Calculated properties

When a (110)-oriented surface of ordered Rb0.5K0.5Br0.5I0.5 (P4/mmm) (10.4 Å film) is calculated with r²SCAN, the ionization energy is 5.99 eV.
We ran HISS on a (100)-oriented surface of Ni1 O3 Se1 (Pnma) (8.8 Å film) (remark: not the ground state) and found that its ionization energy is 8.25 eV.
We ran r²SCAN on a (100)-oriented surface of Bi2 Cs1 F7 (Cmmm) (10.9 Å film) and found that its ionization energy is 6.87 eV.
When a (110)-oriented surface of Bi1 Ga1 Pd2 Ti2 (I-42d) (4.3 Å film) is calculated with GGA-PBEsol, the ionization energy is 4.23 eV.
We ran HSE on N substituting for S (site 2 of 3) in a sheet of Sn5S6Se4 (1 in 12) (remark: doubtful) and found that its ionization energy is 6.67 eV.
When a (110)-oriented surface of Pb1 Sr3 Te4 (P4/mmm) (13.1 Å film) is calculated with vdW-DF2, the ionization energy is 4.94 eV.
We ran HSE on the (100) surface of In2Ga3P4As (Imm2) (4.0 Å film) and found that its ionization energy is 5.67 eV.
When a (100)-oriented surface of Ag1 Au1 Cl6 Cs2 (I4/mmm) (7.2 Å film) is calculated with r²SCAN, the ionization energy is 6.51 eV.